Computed values

* Y$_{5}$Si$_{2}$Sb$_{2}$ (Cmce, no. 64): r2SCAN+rVV10 V/N 26 Å³ per atom
* SrCa5O6 (C2/m): r2SCAN effective hole mass along a direction tilted 35° from the c axis 1.3 m_0, hole eff. mass (35° from bc-plane normal) 1.5 m_0, m$_{h}$* (∥ b) 1.5 m_0
* ZrNiIr (Imma, no. 74): r2SCAN nearest-neighbour Ni–Ni distance 2.43 Å, closest Ni–Ir contact distance 2.53 Å, closest Zr–Ir contact distance 2.90 Å
* WMoTe$_{3}$Se (P3m1, no. 156): r2SCAN shifted to the HSE06 gap+SOC refractive index in the long-wavelength limit 3.83, optical dielectric constant 14.7, real part of the complex refractive index at 589 nm 4.36, birefringence Δn at long wavelengths 0.808, birefringence at a wavelength of 589 nm 0.826, direct absorption onset at α = 1 μm⁻¹ 1.18 eV
* ThCoGa4 (Cmcm): r2SCAN average Bader charge of Th 1.62 e, average Bader charge of Co -0.71 e, average Bader charge of Ga -0.23 e
* V$_{2}$Ga$_{2}$Al$_{7}$ (C2/m, no. 12): r2SCAN formation energy per atom -0.2 eV per atom
* Cs$_{4}$Pu$_{3}$O$_{10}$ (P-1, no. 2): r2SCAN+U formation energy per atom -2.6 eV per atom
* ScAgAu$_{2}$Al$_{2}$ (P-3m1, no. 164): r2SCAN density of states at the Fermi level 0.43 per eV per atom
* ZrMoGa (Imma): r2SCAN average volume of zirconium atoms by Bader partitioning 15.8 Å^3, average volume of molybdenum atoms by Bader partitioning 19.6 Å^3, average volume of gallium atoms by Bader partitioning 17.3 Å^3
* Ca3RhPd2 (Cmmm): r2SCAN small-sphere absorption in water over the 400–700 nm range 37 μm²/μm³, small-sphere absorption in water over the 700–1350 nm range 4.9 μm²/μm³
* Cu$_{8}$Au$_{4}$Ga (Pmm2, no. 25): r2SCAN average volume of copper atoms by Bader partitioning 11.7 Å^3, average volume of gold atoms by Bader partitioning 19.1 Å^3, average volume of gallium atoms by Bader partitioning 13.7 Å^3
* Re$_{6}$IrPd (P-6m2, no. 187): r2SCAN density of states at the Fermi level 0.51 per eV per atom